At the PET-OMAD-S (machine-learned potential) level, CaAgAuSiS4 (No. 5) (remark: doubtful: it relaxed to a cell whose proportions differ from the given one's by over 8%) shows an energy of mixing ΔE_mix (reference states: CaAu2SiS4 and CaAg2SiS4, both in space group I222) of 4.485 meV per atom.